Calculated properties

Calculations on boron nitride (P-6m2) (+1% uniaxial strain along [11-20]) with rev-vdW-DF2 yield a strain energy of 2.238 meV atom⁻¹ and a uniaxial tensile stress (negative in compression) of 8.263 GPa.

Calculations on ThTi2O6 (C2/c) with r2SCAN+rVV10 yield a conduction-band effective mass of 2.98 m₀.